Compound	Symmetry	Method	Result
AuCu5Pt6	#71	r2SCAN meta-GGA	interband ε2 (0.5 eV) 77; interband ε2 (0.75 eV) 48; interband ε2 (1 eV) 35; interband ε2 (1.25 eV) 31; interband ε2 (1.5 eV) 25; interband ε2 (2 eV) 17
1T-vanadium diselenide	-	r²SCAN+rVV10	interband ε2 (3 eV) 7.5; interband ε2 (5 eV) 7.8
V5Cr4Rh	P4/mmm	r2SCAN meta-GGA	interband ε2 (3 eV) 30; interband ε2 (5 eV) 9.8
Cu2Hf3Pt	#164	r2SCAN meta-GGA	interband ε2 (3 eV) 6.8; interband ε2 (5 eV) 10
Fe2PtAl	F-43m	r2SCAN meta-GGA	interband ε2 (3 eV) 13; interband ε2 (5 eV) 7.3
PtYZn	#189	r2SCAN meta-GGA	interband ε2 (0.5 eV) 92; interband ε2 (0.75 eV) 67; interband ε2 (1 eV) 35; interband ε2 (1.25 eV) 22; interband ε2 (1.5 eV) 20; interband ε2 (2 eV) 14
RhPdZnIn	Pmmm	r2SCAN meta-GGA	interband ε2 (3 eV) 9.4; interband ε2 (5 eV) 6.7
Al2MnNiPt2Ti2	#115	r2SCAN meta-GGA	interband ε2 (3 eV) 24; interband ε2 (5 eV) 7.5
Ga6LaRu	#123	r2SCAN meta-GGA	interband ε2 (0.5 eV) 80; interband ε2 (0.75 eV) 62; interband ε2 (1 eV) 37; interband ε2 (1.25 eV) 24; interband ε2 (1.5 eV) 20; interband ε2 (2 eV) 17
AlNbNi2	#225	r2SCAN meta-GGA	interband ε2 (3 eV) 23; interband ε2 (5 eV) 6.8
SrRu2Ge2	Fddd	r2SCAN meta-GGA	interband ε2 (3 eV) 10; interband ε2 (5 eV) 6.7
Mg3IrPd2	Cmmm	r2SCAN meta-GGA	interband ε2 (0.5 eV) 41; interband ε2 (0.75 eV) 37; interband ε2 (1 eV) 34; interband ε2 (1.25 eV) 27; interband ε2 (1.5 eV) 22; interband ε2 (2 eV) 16
Al2CoLa	#63	r2SCAN meta-GGA	interband ε2 (0.5 eV) 45; interband ε2 (0.75 eV) 46; interband ε2 (1 eV) 31; interband ε2 (1.25 eV) 32; interband ε2 (1.5 eV) 23; interband ε2 (2 eV) 20
B4MgNb	#191	r2SCAN meta-GGA	interband ε2 (3 eV) 11; interband ε2 (5 eV) 9.5
Ag4Ga3InSr2	#115	r2SCAN meta-GGA	interband ε2 (3 eV) 4.1; interband ε2 (5 eV) 4.3
HfIr6Mo	#123	r2SCAN meta-GGA	interband ε2 (0.5 eV) 21; interband ε2 (0.75 eV) 36; interband ε2 (1 eV) 45; interband ε2 (1.25 eV) 49; interband ε2 (1.5 eV) 42; interband ε2 (2 eV) 44
CaSn2Se4	Cmcm	r²SCAN+rVV10	interband ε2 (0.5 eV) 22; interband ε2 (0.75 eV) 12; interband ε2 (1 eV) 8.6; interband ε2 (1.25 eV) 3.6; interband ε2 (1.5 eV) 2.6; interband ε2 (2 eV) 5.0
Ag4Au	C2/m	r2SCAN meta-GGA	interband ε2 (0.5 eV) 76; interband ε2 (0.75 eV) 20; interband ε2 (1 eV) 7.3; interband ε2 (1.25 eV) 3.6; interband ε2 (1.5 eV) 2.0; interband ε2 (2 eV) 0.89
Pd4Pt	#166	r2SCAN meta-GGA	interband ε2 (3 eV) 9.4; interband ε2 (5 eV) 4.7
PdRh5Zn6	#65	r2SCAN meta-GGA	interband ε2 (0.5 eV) 35; interband ε2 (0.75 eV) 20; interband ε2 (1 eV) 15; interband ε2 (1.25 eV) 12; interband ε2 (1.5 eV) 12; interband ε2 (2 eV) 15
Ag5Au	#123	r2SCAN meta-GGA	interband ε2 (3 eV) 1.6; interband ε2 (5 eV) 4.2
CuPd3Pt4	#12	r2SCAN meta-GGA	interband ε2 (0.5 eV) 189; interband ε2 (0.75 eV) 94; interband ε2 (1 eV) 56; interband ε2 (1.25 eV) 40; interband ε2 (1.5 eV) 31; interband ε2 (2 eV) 20
CaIn5Ru	#123	r2SCAN meta-GGA	interband ε2 (0.5 eV) 45; interband ε2 (0.75 eV) 41; interband ε2 (1 eV) 29; interband ε2 (1.25 eV) 32; interband ε2 (1.5 eV) 31; interband ε2 (2 eV) 25
Au4P2Sr3	#12	r2SCAN meta-GGA	interband ε2 (3 eV) 10; interband ε2 (5 eV) 7.0
CoSbSe	#31	r2SCAN meta-GGA	interband ε2 (3 eV) 19; interband ε2 (5 eV) 11
Pd3PtB	Imma	r2SCAN meta-GGA	interband ε2 (3 eV) 9.6; interband ε2 (5 eV) 6.3
BPdPt	#10	r2SCAN meta-GGA	interband ε2 (0.5 eV) 20; interband ε2 (0.75 eV) 15; interband ε2 (1 eV) 12; interband ε2 (1.25 eV) 8.2; interband ε2 (1.5 eV) 10; interband ε2 (2 eV) 17
YB	R-3m	r²SCAN+rVV10	interband ε2 (3 eV) 6.6; interband ε2 (5 eV) 5.3
Cu3Ge4IrSr2	#115	r2SCAN meta-GGA	interband ε2 (0.5 eV) 52; interband ε2 (0.75 eV) 31; interband ε2 (1 eV) 42; interband ε2 (1.25 eV) 32; interband ε2 (1.5 eV) 18; interband ε2 (2 eV) 9.5
ordered ScGa2.5Al0.5	#55	r2SCAN meta-GGA	interband ε2 (3 eV) 15; interband ε2 (5 eV) 10
SrPd6Ga12	R-3m	r2SCAN meta-GGA	interband ε2 (0.5 eV) 86; interband ε2 (0.75 eV) 61; interband ε2 (1 eV) 55; interband ε2 (1.25 eV) 44; interband ε2 (1.5 eV) 36; interband ε2 (2 eV) 30
CFLa2	#166	r2SCAN meta-GGA	interband ε2 (3 eV) 4.6; interband ε2 (5 eV) 4.4